Simulation summary

Sn2Si [P21/m] by r²SCAN → enthalpy of formation 0.06 eV atom⁻¹
Ca4BiSbTe [I212121] by optB86b-vdW → magnetization M 0.00 Bohr magnetons per atom